DFT results

beta-Sn3N4 (P63/m), (0001) surface, 3.4 Å film; HSE06 hybrid DFT; theoretical bandgap 2.28 eV; vs experiment: bulk Sn3N4 (γ, spinel, Fd-3m): band gap = 1.55 eV